Simulation summary

Crystal	Space group	Method	Remark	ω$_{max}$(Γ) [cm^-1]
NiW	P4/mmm	PBE	without LO-TO splitting	223